Computed values

Compound; Method; Remark; Ea from the adsorbed reactant [eV]
breakdown of CH2C(CH)CH2 already adsorbed on Al/Ir-terminated IrAl(110) into CH2CCH2* and CH*; optB88-vdW//rev-vdW-DF2; the same calculation in rev-vdW-DF2 missed its lab check; 0.69